[rev-vdW-DF2] trigonal Li2B3N3Br2 in P321: ΔHf = -1.42 eV atom⁻¹